Simulation summary

Task: estimate the r2SCAN+rVV10 result for Li5Mn2BiP2 (space group I4/mmm, tetragonal).
Answer: max. atomic moment 3.89 μ_B, spontaneous magnetization 0.00 T, unsigned degree of spin polarisation at E_F 0.0 % and ferromagnetic stabilization energy relative to the lowest competing magnetic order -433 meV per magnetic atom

Task: estimate the r2SCAN+rVV10 result for Cs2LiBiF6 (space group Fm-3m, cubic) (non-spin-polarized).
Answer: bulk modulus B_0 42 GPa

Q: What does r2SCAN meta-GGA give for KRa2CuO4 (space group I4/mmm)?
A: The computed minimum direct energy gap is 1.61 eV.

Q: What does HSE06 hybrid DFT give for orthorhombic Y2TiO5 (space group Pnma)?
A: The atomic volume is 13.3 A^3/atom.

Q: What does r2SCAN+U give for Mg3FeO4 (space group C2/m, monoclinic)?
A: The computed minimum direct energy gap is 2.83 eV.

Task: estimate the r2SCAN+U result for CsCoCrF6 (space group Imma, orthorhombic).
Answer: transport spin polarization for the optimal current direction 0.0 %, maximal altermagnetic spin-splitting energy 0.00 eV, mean altermagnetic band splitting 0.000 eV and energy gain of the most stable altermagnetic configuration over the lowest non-altermagnetic one 0.0 meV per magnetic atom

Q: What does r2SCAN+U give for CrTiO3 (space group P2/m, monoclinic)?
A: The crystal density is 4.51 g/cm3.

Q: What does r2SCAN+U give for Fe5Ti3O12 (space group P1, triclinic)?
A: The max. atomic moment is 3.90 μ_B, the spontaneous magnetization is 0.00 T and the ferromagnetic stabilization energy relative to the lowest competing magnetic order is -68 meV per magnetic atom.

Task: estimate the r2SCAN+rVV10 result for LiCu3TiS4 (space group Fmm2, orthorhombic).
Answer: formation energy per atom -0.93 eV/atom

Q: What does r2SCAN+rVV10 give for Ni2Te3O8 (space group C2/c, monoclinic)?
A: The magnetic moment is 0.00 Bohr magnetons per atom.

Q: What does rev-vdW-DF2 give for TlOH (space group P21, monoclinic)?
A: The computed E_g is 1.50 eV.

Q: What does r2SCAN+rVV10 give for Mn2PtTe3I2 (space group P63/mmc, hexagonal)?
A: The atomic volume is 28.7 A^3/atom.

Q: What does r2SCAN meta-GGA give for LiBeP (space group P4/nmm, tetragonal)?
A: The crystal density is 1.99 g/cm3, the formation energy with respect to competing phases is -125 meV atom⁻¹ and the cohesion energy is 3.59 eV/atom.
Experimentally, LiBeP (P4/nmm) has a density of 1.98 g/cm³ (anti-PbFCl type).

Task: estimate the r2SCAN+U+rVV10 result for Tl3CrCl5 (space group P4bm, tetragonal).
Answer: magnetic moment 0.00 Bohr magnetons per atom

Task: estimate the r2SCAN+rVV10 result for Cr2SI2 (space group Fddd, orthorhombic).
Answer: crystal density 4.39 g/cm3, formation energy with respect to competing phases 84 meV atom⁻¹ and cohesion energy 3.33 eV/atom

Task: estimate the DFT (PBE) result for CaCePt2 (space group Fm-3m, cubic).
Answer: formation energy per atom -0.94 eV/atom

Q: What does HSE06 hybrid DFT give for HgSiO2 (space group Fd-3m, cubic)?
A: The computed minimum direct energy gap is 2.24 eV, the crystal density is 7.92 g/cm3 and the formation energy with respect to competing phases is 301 meV atom⁻¹.

Q: What does r2SCAN meta-GGA give for Eu3Hg2 (space group P4/mbm, tetragonal)?
A: The computed E_g is 0.00 eV.

Q: What does r2SCAN+U give for BiMnO(BO3) (space group Pnma)?
A: The bulk modulus B_0 is 66 GPa.

Task: estimate the r2SCAN+rVV10 result for Ti2VBr6 (space group Pnn2, orthorhombic) (remark: the magnetic order is undecided).
Answer: max. atomic moment 2.57 μ_B, spontaneous magnetization 0.15 T and ferromagnetic stabilization energy relative to the lowest competing magnetic order -46.6 meV per magnetic atom

Q: What does HSE06 hybrid DFT give for LaPCl (space group P21/c, monoclinic)?
A: The computed minimum direct energy gap is 1.88 eV.

Task: estimate the r2SCAN meta-GGA result for Na5Fe4O8 (space group P1, triclinic).
Answer: max. atomic moment 3.55 μ_B, spontaneous magnetization 0.05 T and ferromagnetic stabilization energy relative to the lowest competing magnetic order -246 meV per magnetic atom

Task: estimate the r2SCAN+rVV10 result for Hg2B2O5 (space group C2/c, monoclinic).
Answer: formation energy per atom -1.59 eV/atom

Q: What does r2SCAN meta-GGA give for La2CuPtO6 (space group P21/c)?
A: The magnetic moment is 0.10 Bohr magnetons per atom.

Q: What does r2SCAN+U+rVV10 give for Ni2FeO3F (space group C2/m, monoclinic)?
A: The crystal density is 5.51 g/cm3 and the formation energy with respect to competing phases is 98 meV atom⁻¹.

Q: What does r2SCAN meta-GGA give for LaNiAsN (space group P4/nmm, tetragonal)?
A: The formation energy per atom is -0.82 eV/atom.

Task: estimate the vdW-DF3-opt2 result for InSe (space group C2/m, monoclinic).
Answer: atomic volume 33.4 A^3/atom

Q: What does r2SCAN+rVV10 give for Li3PrSb2 (space group P-3m1, trigonal) (remark: 4f moments left out)?
A: The magnetic moment is 0.00 Bohr magnetons per atom.

Task: estimate the r2SCAN+rVV10 result for Rb2PtCl5 (space group P4/mmm, tetragonal).
Answer: computed E_g 0.00 eV

Task: estimate the r2SCAN meta-GGA result for ordered AgI0.5Cl0.5 (space group R32, rhombohedral).
Answer: magnetic moment 0.00 Bohr magnetons per atom

Q: What does HSE06 hybrid DFT give for Cr3TeI3Br4 (space group P3m1, trigonal)?
A: The computed E_g is 1.77 eV.

Q: What does r2SCAN+rVV10 give for Cu2MoSe4 (space group P-42c, tetragonal)?
A: The crystal density is 5.40 g/cm3 and the cohesion energy is 3.97 eV/atom.